DFT results

At the MACE-MPA-0 (machine-learned potential) level, Co2Pt2Cu3 (R3m) shows a frequency of the lowest Γ-point optical mode (negative values denote imaginary frequencies) of 36.99 cm-1.
At the DFT-PBEsol level, rock-salt CdO (uniaxial strain ε = +1.5% along [001]) shows a frequency of the lowest Γ-point optical mode (negative values denote imaginary frequencies) of 216.8 cm-1.
At the hybrid DFT (HSE06) level, GdNiO2 (P4/mmm) shows a frequency of the lowest Γ-point optical mode (negative values denote imaginary frequencies) of -205.5 cm-1.
According to DFT-PBEsol, V3W6Mo2 intermetallic (C2/m) has a frequency of the lowest Γ-point optical mode (negative values denote imaginary frequencies) of 64.25 cm-1.
At the CHGNet 0.3.0+D3(BJ) (machine-learned potential) level, Ba2HgMoO6 (barium mercury molybdenum oxide) (I4/m) shows a frequency of the lowest Γ-point optical mode (negative values denote imaginary frequencies) of -50.32 cm-1.
According to PET-OMat-S (machine-learned potential), Ti5Cu3Ga2 intermetallic (P3m1) has a frequency of the lowest Γ-point optical mode (negative values denote imaginary frequencies) of 33.41 cm-1.
According to DFT-PBEsol, Au3Ag4In2 (C2/m) has a frequency of the lowest Γ-point optical mode (negative values denote imaginary frequencies) of 49.58 cm-1.
According to DFT-PBEsol, ZrRuCoGa intermetallic (F-43m) has a frequency of the lowest Γ-point optical mode (negative values denote imaginary frequencies) of 193.3 cm-1.
At the MACE-MPA-0 (machine-learned potential) level, Ti3V3MoNi intermetallic (R-3) shows a frequency of the lowest Γ-point optical mode (negative values denote imaginary frequencies) of 80.97 cm-1.
According to PET-OMat-S (machine-learned potential), CdSnSTe (Cm) has a frequency of the lowest Γ-point optical mode (negative values denote imaginary frequencies) of 26.59 cm-1.
According to MACE-MPA-0 (machine-learned potential), Sb3AuO6 (P2/m) has a frequency of the lowest Γ-point optical mode (negative values denote imaginary frequencies) of -126.8 cm-1.
At the Tersoff (force field) level, 4H-Ge (P63/mmc) (applied [0001]–[11-20] shear of +4.5%) shows a frequency of the lowest Γ-point optical mode (negative values denote imaginary frequencies) of 73.11 cm-1.